Computed values

Task: estimate the r²SCAN+rVV10 result for the etch step (*NH)2(*O)SiF + HF(g) + HF(g) → (*NH)(*O)SiF2···*NH2 + HF(g) (HF adding across the Si-N back bond, with a second HF as the proton's relay; NH in place of two of the site's O neighbours) on α-cristobalite SiO2(101) with 4.9 single silanols per nm² (1.63 nm² cell) (remark: the saddle covers only a later part of the step).
Answer: Bader charge of the reacting Si atom at the transition state 3.29 e and Bader charge of the reacting N atom at the transition state -1.77 e